Computed values

With WC, we obtain for LiBiSn2O6 in P4/mmm a calculated smallest direct gap of 2.172 eV.